Task: estimate the r2SCAN result for a dilute P impurity in Nb5 Si3 (P6_3/mcm, No. 193) (remark: it replaces Si; with a chemical potential of -1.37 eV for the replaced atom).
Answer: solution energy relative to the elemental solute -2.02 eV

Task: estimate the r2SCAN result for the (011) face of Ga1 O4 V1 (Cmcm, No. 63) (terminated by 3 O, with O beneath).
Answer: surface energy per unit area 0.6 J/m²

Q: What does r2SCAN give for the neutral Mn vacancy in Fe1 Hf2 Mn3 (R-3m, No. 166) (Mn-rich)?
A: The energy of formation with atoms fixed at their unrelaxed positions is 2.59 eV and the net moment change is 0.9 Bohr magnetons.

Task: estimate the r²SCAN+U result for the (001) face of Co1 F9 Ga2 (C2/m, No. 12) (terminated by a half layer of F, with Ga beneath, from the bulk band edges).
Answer: electron affinity χ 8.5 eV

Task: estimate the HSE06 result for a F–Sb defect pair (F_O–Sb_Ge) in argutite (GeO2).
Answer: total magnetisation (charge state +2) 0 Bohr magnetons and total magnetisation (charge state 0) 0 Bohr magnetons

Task: estimate the r²SCAN with HSE06 band edges result for N on S's site in Ca2P2S6 (P21/c) (site 4e at 0.08 0.19 0.93).
Answer: zero-phonon line for electron capture in charge state 0 3.09 eV, Franck–Condon relaxation energy on electron trapping by the 0 charge state 0.83 eV, mean phonon energy E_ph for capture of an electron by the 0 charge state 51 meV, lower limit of the Huang-Rhys parameter for electron capture at q = 0 16.2, classical electron capture barrier for charge state 0 1.55 eV and peak emission energy E_em for electron capture at charge 0 (if radiative) 2.26 eV

Task: estimate the r²SCAN+rVV10 with HSE06 band edges result for a Ga-on-Se antisite in Ba1 Ga2 Se4 (Cccm, No. 66) (Wyckoff position 8k (0.25, 0.25, 0.16), at the defect's most favourable chemical potential limit) (remark: further charges may be stable).
Answer: defect formation energy ΔH_D,q (q = +3, E_F = E_V) -0.44 eV, defect formation energy ΔH_D,q (q = +2, E_F = E_V) 0.09 eV, defect formation energy ΔH_D,q (q = +1, E_F = E_V) 0.64 eV, defect formation energy ΔH_D,q (q = 0, E_F = E_V) 2.49 eV, defect formation energy ΔH_D,q (q = -1, E_F = E_V) 4.57 eV and defect formation energy ΔH_D,q (q = -2, E_F = E_V) 7.39 eV

Task: estimate the r2SCAN result for the (101) face of Ge2 Rh2 Sr1 (I4/mmm, No. 139) (Ge-terminated, with Rh beneath).
Answer: work function Φ 4.4 eV